In2AlN3 (P3m1, No. 156), -1% (0001) biaxial strain | GGA-PBEsol | mean atomic volume 13.6 Å3/atom
FePdP (P4/nmm) | rev-vdW-DF2 | electronic density of states near the Fermi level (within about 0.2 eV) 1.045 states/eV per atom | electron spin polarization in an energy window around EF -36.09 % | maximum local spin moment 0.423 Bohr magnetons
In6PSb5 (C222, No. 21), at 1 GPa | r²SCAN | cell length a 6.403 angstrom | b-axis lattice constant 19.18 angstrom | c-axis length 6.405 angstrom | ρ_calc 5.610 g/cc | mean NN distance 2.716 angstrom | minimum first-shell coordination distance d_min of In 2.594 angstrom
AgSnGaF6 (P3, No. 143) | SevenNet-l3i5 (machine-learned potential) | mean atomic volume 15.3 Å3/atom
BaPt2In2 (I4/mmm, No. 139), at 3 GPa | SG4 | mean atomic volume 22.8 Å3/atom
PdCuGa2 (P4/mmm, No. 123) | MACE-MPA-0 (machine-learned potential) (remark: without LO-TO splitting) | maximum zone-center phonon frequency (no LO-TO splitting) 181 cm-1
ordered SnS0.25Se0.5Te0.25 (P4mm, No. 99) | GGA-PBEsol | ρ_calc 6.044 g/cc | mean NN distance 2.848 angstrom | cell length a 4.245 angstrom | c-axis length 12.08 angstrom | average distance from the Sn site to its first coordination shell 2.994 angstrom
ordered Sn2.5Si1.5C (R3m, No. 160) | HSE06 | formation energy from the elements 0.64 eV atom⁻¹
AuNi2Zn (I-4m2) | HSE06 | calculated bandgap 0.00 eV
Hf3Zr (Cmmm) | GGA-PBEsol | compression modulus 105 GPa
IrCoCuAl (F-43m) | GGA-PBEsol | magnetic moment per atom 0.25 μB/atom
ordered In0.2Ga0.4Al0.4As (Imm2, No. 44) | GGA-PBEsol | calculated bandgap 0.74 eV